Calculated properties

Formula  Space group  Case  Method  Result
monoclinic AsS2  P21, no. 4  substitutional Mo on the As site  the study of a defect (r2SCAN+rVV10, against HSE06's band edges)  defect formation energy E_f (EF at midgap, most favorable chemical potentials) 2.69 eV
cinnabar (mercuric sulfide)  -  H interstitial  the study of a defect (r2SCAN+rVV10, against HSE06's band edges)  defect formation energy E_f (EF at midgap, most favorable chemical potentials) 1.03 eV; defect formation energy of interstitial hydrogen in the +1 charge state for EF at the top of the valence band -0.07 eV
triclinic BaTi6O13 (barium hexatitanate)  P-1, no. 2  substitutional Al on the Ti site  the study of a defect (r2SCAN, against HSE06's band edges)  defect formation energy E_f (EF at midgap, most favorable chemical potentials) 0.62 eV
2H-tungsten diselenide  P63/mmc, no. 194  substitutional As on the Se site  the study of a defect (r2SCAN+rVV10, against HSE06's band edges)  defect formation energy E_f (EF at midgap, most favorable chemical potentials) 0.25 eV
hexagonal zinc(II) selenide  -  substitutional P on the Se site  the study of a defect (r2SCAN, against HSE06's band edges)  defect formation energy E_f (EF at midgap, most favorable chemical potentials) 0.40 eV
Cu2GeTeS2  Imm2  Co on Cu's site  the study of a defect (r2SCAN, against HSE06's band edges)  defect formation energy E_f (EF at midgap, most favorable chemical potentials) 0.57 eV
wurtzite CdTe  P63mc  As on Te's site  the study of a defect (r2SCAN+rVV10, against HSE06's band edges)  defect formation energy E_f (EF at midgap, most favorable chemical potentials) 0.42 eV
monoclinic Cu2In2S3Se  C2, no. 5  substitutional P on the S site  the study of a defect (r2SCAN, against HSE06's band edges)  defect formation energy E_f (EF at midgap, most favorable chemical potentials) 0.78 eV; E_form (lowest-energy defect site, midgap EF, growth conditions favouring the defect) 0.78 eV
monoclinic ScSe2  C2/m, no. 12  Co interstitial  the study of a defect (r2SCAN, against HSE06's band edges)  defect formation energy E_f (EF at midgap, most favorable chemical potentials) 1.00 eV; interstitial E_f at EF = Eg/2 (elemental chemical potential) -0.01 eV
rock-salt magnesia  -  B interstitial  the study of a defect (r2SCAN, against HSE06's band edges)  defect formation energy E_f (EF at midgap, most favorable chemical potentials) 4.56 eV; interstitial E_f at EF = Eg/2 (elemental chemical potential) 4.52 eV
cubic CoSbS (cobalt antimony sulfide)  P213, no. 198  Zn interstitial  the study of a defect (r2SCAN, against HSE06's band edges)  defect formation energy E_f (EF at midgap, most favorable chemical potentials) 4.43 eV; interstitial E_f at EF = Eg/2 (elemental chemical potential) 2.99 eV
Sr2Ga2O5  Pbca  interstitial Cd  the study of a defect (r2SCAN, against HSE06's band edges)  defect formation energy E_f (EF at midgap, most favorable chemical potentials) 2.02 eV; interstitial E_f at EF = Eg/2 (elemental chemical potential) 2.02 eV
orthorhombic GeO (germanium(II) oxide)  P212121, no. 19  O self-interstitial  the study of a defect (r2SCAN, against HSE06's band edges)  defect formation energy E_f (EF at midgap, most favorable chemical potentials) 0.78 eV; interstitial E_f at EF = Eg/2 (elemental chemical potential) -1.95 eV
Ga3AlP4  I-42m  interstitial Cl  the study of a defect (r2SCAN, against HSE06's band edges)  defect formation energy E_f (EF at midgap, most favorable chemical potentials) 4.35 eV; interstitial E_f at EF = Eg/2 (elemental chemical potential) 2.47 eV
ZnBeS2  R3m  Ag on Be's site  the study of a defect (r2SCAN, against HSE06's band edges, with one trapped carrier's self-interaction removed)  defect formation energy E_f (EF at midgap, most favorable chemical potentials) -0.41 eV; E_form (lowest-energy defect site, midgap EF, growth conditions favouring the defect) -0.41 eV
monoclinic Ba2Cu2S3  C2/m, no. 12  Co interstitial  the study of a defect (r2SCAN+rVV10, against HSE06's band edges)  defect formation energy E_f (EF at midgap, most favorable chemical potentials) 2.12 eV; interstitial E_f at EF = Eg/2 (elemental chemical potential) 1.88 eV
ZnGaPS  R3m  Cr on Ga's site  the study of a defect (r2SCAN, against HSE06's band edges)  defect formation energy E_f (EF at midgap, most favorable chemical potentials) 1.34 eV
6H-silicon carbide  P63mc, no. 186  substitutional Zn on the Si site  the study of a defect (r2SCAN, against HSE06's band edges)  defect formation energy E_f (EF at midgap, most favorable chemical potentials) 3.60 eV; E_form (lowest-energy defect site, midgap EF, growth conditions favouring the defect) 3.57 eV
monoclinic Ag2CdS3SiTe  Cm, no. 8  substitutional Pd on the Ag site  the study of a defect (r2SCAN, against HSE06's band edges)  defect formation energy E_f (EF at midgap, most favorable chemical potentials) 0.89 eV
c-Zr3N4  I-43d  interstitial Zn  the study of a defect (r2SCAN, against HSE06's band edges)  defect formation energy E_f (EF at midgap, most favorable chemical potentials) 5.70 eV; interstitial E_f at EF = Eg/2 (elemental chemical potential) 5.36 eV
cubic C (carbon)  Fd-3m, no. 227  substitutional Fe  the study of a defect (r2SCAN, against HSE06's band edges)  defect formation energy E_f (EF at midgap, most favorable chemical potentials) 6.42 eV
In4Sn3O12  P-1  interstitial Br  the study of a defect (r2SCAN, against HSE06's band edges)  defect formation energy E_f (EF at midgap, most favorable chemical potentials) 5.58 eV; interstitial E_f at EF = Eg/2 (elemental chemical potential) 4.50 eV
InAlN2  Pna21  interstitial Li  the study of a defect (r2SCAN, against HSE06's band edges)  defect formation energy E_f (EF at midgap, most favorable chemical potentials) 0.55 eV; interstitial E_f at EF = Eg/2 (elemental chemical potential) -0.39 eV
rhombohedral In4P4SZn  R3m, no. 160  H interstitial  the study of a defect (r2SCAN, against HSE06's band edges)  defect formation energy E_f (EF at midgap, most favorable chemical potentials) 1.43 eV
trigonal Ca2MgO3  P-3m1, no. 164  Mg self-interstitial  the study of a defect (r2SCAN, against HSE06's band edges, with one trapped carrier's self-interaction removed)  defect formation energy E_f (EF at midgap, most favorable chemical potentials) 1.62 eV; interstitial E_f at EF = Eg/2 (elemental chemical potential) 1.62 eV
eulytine (bismuth orthosilicate)  -  Cl interstitial  the study of a defect (r2SCAN, against HSE06's band edges, with one trapped carrier's self-interaction removed)  defect formation energy E_f (EF at midgap, most favorable chemical potentials) 1.31 eV; interstitial E_f at EF = Eg/2 (elemental chemical potential) 0.07 eV
Be4Te3Se  P-4m2  Bi on Se's site  the study of a defect (r2SCAN, against HSE06's band edges, with one trapped carrier's self-interaction removed)  defect formation energy E_f (EF at midgap, most favorable chemical potentials) 1.29 eV
trigonal BaO3Sr2  P-3m1, no. 164  substitutional Ag on the Sr site  the study of a defect (r2SCAN, against HSE06's band edges, with one trapped carrier's self-interaction removed)  defect formation energy E_f (EF at midgap, most favorable chemical potentials) 0.82 eV; E_form (lowest-energy defect site, midgap EF, growth conditions favouring the defect) 0.82 eV
PbSnTe2  P4/mmm  interstitial Cu  the study of a defect (r2SCAN+rVV10, against HSE06's band edges)  defect formation energy E_f (EF at midgap, most favorable chemical potentials) 1.06 eV; interstitial E_f at EF = Eg/2 (elemental chemical potential) 1.06 eV
Pb2SbI  R-3m  interstitial N  the study of a defect (r2SCAN+rVV10, against HSE06's band edges)  defect formation energy E_f (EF at midgap, most favorable chemical potentials) 2.33 eV; interstitial E_f at EF = Eg/2 (elemental chemical potential) 1.30 eV
tetragonal Rb2S4U  I4/mmm, no. 139  Na interstitial  the study of a defect (r2SCAN+rVV10, against HSE06's band edges, with one trapped carrier's self-interaction removed)  defect formation energy E_f (EF at midgap, most favorable chemical potentials) 0.47 eV; interstitial E_f at EF = Eg/2 (elemental chemical potential) -1.73 eV
ZnBeGe2N4  I-4  Ir on Ge's site  the study of a defect (r2SCAN, against HSE06's band edges)  defect formation energy E_f (EF at midgap, most favorable chemical potentials) 6.16 eV; E_form (lowest-energy defect site, midgap EF, growth conditions favouring the defect) 6.16 eV